Computed values

formula  symmetry  functional  ⟨q_Bader⟩(Cu) [e]  ⟨q_Bader⟩(Au) [e]  ⟨q_Bader⟩(Ga) [e]
Cu3Au4Ga  Pmma, no. 51  DFT (r2SCAN)  0.35  -0.45  0.74